DFT (PBEsol) predicts that C substituting for B in Mg2B in C2/m (1 in 18) has an energy of substitution of 0.67 eV. r2SCAN meta-GGA predicts that Pb_Cu in ordered CuInS1.5Te0.5 in C2 (1 out of 8) has an energy of substitution of 1.16 eV. vdW-DF-C09 predicts that Co_Ir in LaCuIrGe2 in I-4m2 (1 out of 5) (remark: doubtful: it includes the strain energy of another functional's geometry) has an energy of substitution of 0.29 eV. MS1 predicts that In_Pb (site 2 of 3) in ordered PbSe0.75Te0.25 in Imm2 (1 out of 16) (remark: doubtful: it includes the strain energy of another functional's geometry) has an energy of substitution of 0.42 eV. PET-MAD-S 1.6 (machine-learned potential) predicts that H_N (site 2 of 2) in Al8C3N4 in R-3m (1 out of 12) has an energy of substitution of 5.51 eV. r2SCAN meta-GGA predicts that As_Ge in Ge2N2O in Cm (1 out of 12) has an energy of substitution of 3.13 eV. TM gives C_N in ZnHfN2 in I-42d (1 out of 16) (remark: doubtful: it includes the strain energy of another functional's geometry) an energy of substitution of 3.90 eV. HSE06 hybrid DFT predicts that Ag_Sr (6-fold site) in Sr3SiO5 in P4/ncc (1 out of 12) (remark: doubtful: it includes the strain energy of another functional's geometry) has an energy of substitution of 6.53 eV. DFT-LDA gives Zr_Th in ThSnI6 in P-31c (1 out of 4) (remark: doubtful: it includes the strain energy of another functional's geometry) an energy of substitution of 1.37 eV. r2SCAN meta-GGA predicts that Be_Ge in D019 Mn3Ge (1 out of 6) has an energy of substitution of 0.74 eV. DFT-LDA gives Ge substituting for Ga (site 3 of 3) in Ga5Al2As7 in Imm2 (1 in 10) (remark: doubtful: it includes the strain energy of another functional's geometry) an energy of substitution of 1.31 eV. r²SCAN+rVV10 gives Ge_W (5-fold site) in triclinic La2W2O9 (1 out of 4) (remark: doubtful: it includes the strain energy of another functional's geometry) an energy of substitution of 6.23 eV. HSE06 hybrid DFT gives O substituting for S (site 4 of 5) in Mo2Re2S5Te3 in Pm (1 in 10) (remark: doubtful: it includes the strain energy of another functional's geometry) an energy of substitution of -0.59 eV. r2SCAN meta-GGA gives Br_C in V2GaC in P6_3/mmc (1 out of 8) an energy of substitution of 5.70 eV. HSE06 hybrid DFT gives Cl substituting for O (site 1 of 3) in NaPb2O6I in P21/c (1 in 24) an energy of substitution of 1.82 eV. r²SCAN+rVV10 predicts that In_Sn (site 2 of 3) in Sn3PtS3Se5 in P3m1 (1 out of 9) has an energy of substitution of 0.04 eV.